Simulation summary

Calculations on substitutional S on the Br site in ZrSe₂Br₂ (No. 12) (substituted fraction x = 1/12) with rVV10 (remark: doubtful: the moment doesn't fit the electron count, so bands are partly filled on this k-mesh) yield a net spin magnetisation per cell of 0.889 μB and a maximum spin magnetic moment on a single atom of 0.140 μB. Calculations on substitutional Fe on the In site in SrLa₂InN (No. 10) (substituted fraction x = 1/6) with HSE06 hybrid DFT yield an electronic density of states near the Fermi level (within about 0.4 eV) of 0.285 states/eV per atom. Calculations on ZrVTe₄ (No. 10) with rVV10 yield a bulk modulus B of 33 GPa. Calculations on substitutional Ni on the Pt site (next to 6 Te) in Pt₂Te₃ (No. 166) (substituted fraction x = 1/16) with N12 (remark: doubtful: it includes the strain energy of another functional's geometry) yield a ΔE_sub of 0.56 eV. Calculations on MgLaPd₂Ga (No. 119) with SCAN+rVV10 yield an electronic density of states near the Fermi level (within about 0.4 eV) of 0.543 states/eV per atom. With DFT (PBEsol), we obtain for the neutral Pt vacancy in RhPtPdSn (No. 47) (relative to the pure elements, supercell of 32 atoms) a formation enthalpy of 1.43 eV. With HSE06 hybrid DFT, we obtain for Zr₂InC (No. 166) an electronic density of states near the Fermi level (within about 0.4 eV) of 0.258 states/eV per atom. Calculations on the neutral Ge vacancy in Cu₂HgGeSe₂Te₂ (No. 42) (relative to the pure elements, supercell of 32 atoms) with HSE06 hybrid DFT (remark: doubtful: it includes the strain energy of another functional's geometry) yield a formation enthalpy of 3.05 eV. Calculations on an isolated sheet of Hf₂ZrTiSe₈ (No. 3) (2 ML) with rev-vdW-DF2 (remark: doubtful: the gap is so narrow that the bands may be crossed or inverted) yield a computed band-gap energy of 0.08 eV. Calculations on the neutral Se vacancy (site 3 of 6) in Ga₈TeSe₆S (No. 156) (supercell of 48 atoms) with GW (G0W0@r2SCAN) yield a computed widest band gap in the vicinity of the Fermi level of 0.910 eV and a computed energy separation between the highest filled and lowest empty states of 0.910 eV. With DFT-LDA, we obtain for a substitutional Ag atom in α-Mg (substituted fraction x = 1/36) an electronic density of states near the Fermi level (within about 0.4 eV) of 0.342 states/eV per atom. With r2SCAN+D4, we obtain for Sb₃AsSe₆ (No. 11) (remark: doubtful: the gap is so narrow that the bands may be crossed or inverted) a computed minimum direct band gap of 0.291 eV. Calculations on the (110) surface of Zr4CoPd (P4/mcc) (9.1 Å film) with r2SCAN meta-GGA yield a mean nearest-neighbor separation of 2.642 Å, a geometric slab thickness excluding atomic radii of 8.354 Å and a shortest nearest-neighbor distance of 2.414 Å. With r2SCAN+D3(BJ)-ATM+SOC, we obtain for a (100) slab of Th₂Pd₂In (No. 127) (film thickness 3.9 Å) (remark: doubtful: it includes the strain energy of another functional's geometry) a surface energy per unit area of 1.70 J m-2. With DFT-LDA, we obtain for substitutional Fe on the Ni site in MgNi₂P₂ (No. 139) (substituted fraction x = 1/10) an electronic density of states near the Fermi level (within about 0.4 eV) of 0.465 states/eV per atom. With GAM, we obtain for a (010) slab of ZrPd₂Si₂ (No. 36) (film thickness 16.8 Å) (remark: doubtful: it includes the strain energy of another functional's geometry) a surface energy per unit area of 1.69 J m-2. Calculations on an isolated sheet of NbO₂I (No. 62) (2 ML) with DFT-LDA yield an energy of cleavage of 0.24 J m-2. With r2SCAN meta-GGA, we obtain for CsRbH₂BrCl₃ (No. 5) an average electron effective mass of 0.42 m_0. Calculations on Be₄CdTe₅ (No. 119) with PET-OMAD-S+D3(BJ) (machine-learned potential) yield a mean atomic volume of 23.3 Å³ per atom. Calculations on KEuSiS4 (P21/m) with r2SCAN meta-GGA yield an electronic density of states near the Fermi level (within about 0.4 eV) of 0.421 states/eV per atom, a spin polarization near E_F of 70.72 % and a maximum spin magnetic moment on a single atom of 6.197 μB. With r2SCAN meta-GGA, we obtain for the neutral Ir vacancy (next to 8 Ir and 5 Si) in Ir₃CoSi₂ (No. 26) (relative to the pure elements, supercell of 24 atoms) a formation enthalpy of 1.04 eV. Calculations on substitutional Bi on the W site in sanmartinite (ZnWO₄) (substituted fraction x = 1/8) with r2SCAN meta-GGA yield a cell length a of 4.689 Å, a b of 5.742 Å, a unit-cell parameter c of 4.945 Å, a ⟨d⟩ from the doped site to its 6 NNs of 2.106 Å and a ΔV_atom/V_atom of 1.278 %. With DD-RSH-CAM+SOC, we obtain for substitutional Sr on the Mg site (4-fold site) in Mg₂Mo₃O₈ (No. 186) (substituted fraction x = 1/4) (remark: doubtful: this method may have relaxed the cell to another structure than the given one) a computed widest band gap in the vicinity of the Fermi level of 2.065 eV and a computed energy separation between the highest filled and lowest empty states of 2.065 eV. Calculations on the (001) surface of rock-salt YSe (Fm-3m) (5.7 Å film) with DFT (PBEsol) yield a surface energy per unit area of 0.46 J m-2. With rVV10, we obtain for FeRu₂B₃ (No. 155) a computed band-gap energy of 0.00 eV. Calculations on neutral H in an interstitial position in RbAuS₂O₈ (No. 2) (relative to the pure elements, supercell of 36 atoms) with DFT (PBEsol) yield a formation enthalpy of -0.28 eV. With PBEsol+DMFT, we obtain for L12 TiPt₃ a maximum dynamically screened moment of a d shell in the paramagnetic state of 0.103 μB and a highest instantaneous on-site magnetic moment of the d electrons of 1.554 μB. Calculations on SrAuSbTe₃ (No. 11) with r2SCAN meta-GGA (remark: doubtful) yield a directionally averaged hole effective mass (harmonic mean) of 0.435 m_0. Calculations on substitutional Pb on the In site in AgZn₂InTe₄ (No. 121) (substituted fraction x = 1/4) with MACE-MPA-0 (machine-learned potential) yield a ΔE_sub of 0.81 eV. Calculations on SrZn2F6 (C2/m) with DFT (PBEsol) yield a mean atomic volume of 14.6 Å³ per atom. With r2SCAN meta-GGA, we obtain for the (100) surface of La2AgCu (Pmn21) (9.4 Å film) a mean nearest-neighbor separation of 2.911 Å, a geometric slab thickness excluding atomic radii of 7.134 Å and a shortest nearest-neighbor distance of 2.736 Å. Calculations on a neutral Rh-on-V antisite in Hf2V3Rh (R-3m) (24-atom cell, from the pure elements) with DFT (PBEsol) yield a formation enthalpy of -1.05 eV.